Calculated properties

Ca₃Al₂Ge₄(110) [C2/m, no. 12], 3.8 Å thick
functional: PBEsol
ionization potential: 3.5 eV

NaSnBr₃ (sodium tin tribromide), Cl dopant on a Br site (ClBr) (next to 3 Na and 3 Sn) in a sheet, site fraction 1/12
functional: PBEsol
ionization potential: 6.3 eV

chalcopyrite ZnSiSb₂(110), 10.7 Å thick
functional: optB88-vdW
ionization potential: 4.8 eV

Cu2SnCl6, Au substituting for Cu in a sheet, 1 in 8
functional: MS-B86bl
ionization potential: 5.8 eV

TiP₂O₆F₂ [P3̄m1, no. 164], nanosheet, 2-layer-thick film
functional: r²SCAN+D3(BJ)
ionization potential: 8.2 eV

TlPS₃(110) [Immm, no. 71], 15.4 Å thick
functional: HISS
remark: doubtful: the k-points may have missed a band edge, or a crossing of bands
ionization potential: 6.7 eV

wolframite-type iron orthovanadate(001) [P2/c, no. 13], 4.8 Å thick
functional: HSE06
remark: not the ground state
ionization potential: 8.8 eV

In₅AlAs₆(101̄0) [P31m, no. 157], 19.1 Å thick
functional: r²SCAN
ionization potential: 5.1 eV

trigonal Na₃InCl₆(0001), 6.2 Å thick
functional: LDA
ionization potential: 6.9 eV

SnInSbTe4 [R3m], sheet, 1 layer
functional: rev-vdW-DF2
remark: doubtful
ionization potential: 5.3 eV

Ga₂TeSe [P6₃mc, no. 186], nanosheet, 2-layer-thick film
functional: r²SCAN+D3(BJ)
remark: doubtful
ionization potential: 5.7 eV

KSnH(100) [Ama2, no. 40], 9.3 Å thick
functional: sX-LDA
ionization potential: 3.3 eV

MgTl2SiTe4 [I-42m], (100) surface, 12.5 Å film
functional: LDA
ionization potential: 5.6 eV

Cs₂CuMnCl₆(100) [I4/mmm, no. 139], 3.6 Å thick
functional: r²SCAN+rVV10
ionization potential: 6.0 eV

RbNaPb2As2 [P3m1], (11-20) surface, 4.3 Å film
functional: AM05
ionization potential: 2.4 eV

Th₂N₂Se(112̄0) [P3̄m1, no. 164], 8.0 Å thick
functional: r²SCAN
ionization potential: 4.1 eV

cubic Cs2NaAlF6 [Fm-3m], (110) surface, 6.1 Å film
functional: PBEsol
ionization potential: 7.0 eV

Rb₂SrSnTe₄(001) [I4̄2m, no. 121], 8.0 Å thick
functional: r²SCAN
ionization potential: 5.6 eV

Rb₂KRhF₆(110) [Fm3̄m, no. 225], 12.6 Å thick
functional: r²SCAN+D3(BJ)
ionization potential: 4.8 eV

NaSO₂Br(010) [P2₁/m, no. 11], 11.0 Å thick
functional: r²SCAN
ionization potential: 6.7 eV

InGa4P5 [R3m], (11-20) surface, 3.9 Å film
functional: r²SCAN
ionization potential: 5.8 eV

SnGeO₄(001) [C2/m, no. 12], 22.3 Å thick
functional: r²SCAN+D3(BJ)
ionization potential: 8.6 eV

β-SrHN(010), 3.9 Å thick
functional: PBEsol
ionization potential: 3.1 eV

Sn₂PtS₆, neutral antisite Sn on the S sublattice (SnS) (next to 3 Sn) in a sheet, 27 atoms/cell
functional: r²SCAN
remark: doubtful
ionization potential: 6.0 eV